DFT results

Task: estimate the r2SCAN+rVV10 result for a top Hf atom (originally bonded to 4 O and 3 Cl) carrying 3 CF3COO (the surface has 3 Cl fewer) on HfO2(-111) (monoclinic, chlorinated surface, 9.2 Cl/nm²) (1.31 nm² cell) (remark: includes the strain of a crowded layer).
Answer: Bader charge of the Hf atom 2.69 e, Q_Bader(ligands, total) -2.27 e, Δz of the Hf atom (positive outward) 2.53 Å, minimum bond length of the Hf atom to the surface 2.10 Å and number of bonds still linking the Hf atom to the surface 3

Q: What does PBEsol on rescaled r2SCAN geometries give for the S-F pair (S on the Ru site, F displaced off-centre within a vacant Ru site) in Ru [P63/mmc] (96-site supercell, 2.53 Å apart, on lattice sites 2.71 Å apart, sharing no host neighbours, F beside 3 Ru) (remark: the same calculation in r2SCAN missed its lab check on indium's pairs in Cu and Ag; may include binding to the vacancy beside F; the interaction reaches far, so further shells and periodic images may matter)?
A: The binding energy of the complex (positive if association is favoured) is 1.209 eV.

Task: estimate the transition-state theory on r2SCAN+rVV10 result for the reaction O-H* + O-Fe(C5H5)* → (O)2Fe* + CpH (later ligand exchange; following O-H* + FeCp2 → O-Fe(C5H5)* + CpH; the grafted Fe is bonded to one O and one OH of the surface) on amorphous SiO2 surface with an OH density of 4.1 nm⁻² (1.45 nm² cell) (remark: this method missed its lab check on barriers; a spin crossing wasn't calculated; a structure isn't fully relaxed; may be largely strain; one patch of a glass that a learned potential made; the path was followed in a higher electronic state).
Answer: log10 k (k in s⁻¹) at 100 °C -7.7, log10 k (k in s⁻¹) at 200 °C -3.5, log10 k (k in s⁻¹) at 300 °C -0.8 and log10 k (k in s⁻¹) at 400 °C 1.1

Q: What does r2SCAN+rVV10 on r2SCAN geometries give for the recoil ejection of Cl from the surface of Si(111), with one Cl on each top Si atom (kick 50° from the outward normal at a random open azimuth to the Cl atom, which has 1 Cl-Si bond to the surface and is outermost, 1.15 nm² cell at 0 K) (remark: the same calculation in r2SCAN missed its lab check on differences between elements' cohesive energies)?
A: The single-point removal energy of neutral Cl with no geometry optimization is 4.17 eV.